Calculated properties

Ba4GeP (P4/mmm), point defect C(P), 1/4 substitution; HSE06; substitution energy: 5.28 eV
D022 niobium trialuminide (I4/mmm), point defect Sb(Al) (site 1 of 2), 1/27 substitution; r2SCAN+SOC (remark: doubtful: it includes the strain energy of another functional's geometry); substitution energy: 2.28 eV
GaB2P3 (Cm), point defect As(P) (site 2 of 6), 1/12 substitution; SOGGA (remark: doubtful: it includes the strain energy of another functional's geometry); substitution energy: 0.59 eV
Sr2AuAl7 (P4mm), point defect Zn(Al) (site 1 of 5), 1/28 substitution; r2SCAN; substitution energy: 0.03 eV
InFeB2O6 (R-3), point defect Al(In), 1/4 substitution; r2SCAN+rVV10 (remark: not the ground state); substitution energy: -2.78 eV
Ta8Nb2C5 (P-1), Ti substituting for Ta (site 1 of 4), 1 in 16; PET-OMat-S (machine-learned potential); substitution energy: -0.13 eV
Ca2Ga2O5 (Ima2), point defect Zr(Ga) (4-fold site), 1/8 substitution; LDA (remark: doubtful: it includes the strain energy of another functional's geometry); substitution energy: -1.45 eV
zinc orthotitanate (P4322), point defect Ga(Ti), 1/4 substitution; PBEsol; substitution energy: 5.20 eV
Sc2Pd4ZnIn (R-3m), point defect Ta(Sc), 1/8 substitution; HSE06; substitution energy: 2.07 eV
HfGe2Si3N8 (C2/m), point defect Sn(Si) (6-fold site), 1/6 substitution; r2SCAN; substitution energy: 3.04 eV
Hf3ZrS7Te (P3m1), Se substituting for S (site 4 of 7), 1 in 28; MS-B86bl (remark: doubtful: it includes the strain energy of another functional's geometry); substitution energy: 0.33 eV
rock-salt indium phosphide, point defect Pt(In), 1/16 substitution; rVV10 (remark: doubtful: it includes the strain energy of another functional's geometry); substitution energy: -0.98 eV
Co2B (I4/mcm), P substituting for B, 1 in 8; r2SCAN+rVV10; substitution energy: 0.30 eV
CaMg8Y3 (P3m1), point defect Ti(Y) (next to 3 Ca, 12 Mg and 1 Y), 1/9 substitution; optB88-vdW (remark: doubtful: it includes the strain energy of another functional's geometry); substitution energy: 1.77 eV
H4Pb2CuO4Cl2 (P4mm), S substituting for Cl (1-fold site), 1 in 4; MACE-MPA-0 (machine-learned potential); substitution energy: 2.29 eV
AgHg2GaTe4 (I-42m), point defect Cu(Hg), 1/8 substitution; r2SCAN+D4+SOC (remark: doubtful: it includes the strain energy of another functional's geometry); substitution energy: 0.35 eV
Na2SnBr4 (Cmmm), In substituting for Sn, 1 in 4; AM05; substitution energy: 0.49 eV
Zr5AlSb3 (P63/mcm), point defect Sn(Al), 1/4 substitution; MACE-MPA-0 (machine-learned potential); substitution energy: 0.20 eV
WRh3 (P63/mmc), point defect Ir(Rh), 1/18 substitution; r2SCAN; substitution energy: -0.15 eV
MgLa3Pt2AuIn2 (Amm2), Ag substituting for In, 1 in 8; r2SCAN+D3(BJ)-ATM (remark: doubtful: it includes the strain energy of another functional's geometry); substitution energy: 0.66 eV
LaCuO3 (Ama2), point defect Nd(La), 1/6 substitution; MACE-MPA-0 (machine-learned potential); substitution energy: 0.21 eV
BaAl (R-3m), point defect Ga(Al), 1/14 substitution; vdW-DF3-opt1 (remark: doubtful: it includes the strain energy of another functional's geometry); substitution energy: -0.42 eV
SrV2O5 (Pmmn), point defect Fe(V), 1/8 substitution; r2SCAN; substitution energy: 3.49 eV
Zr3GeO8 (I-42m), Sn substituting for Zr (8-fold site), 1 in 12; r2SCAN+SOC; substitution energy: 6.58 eV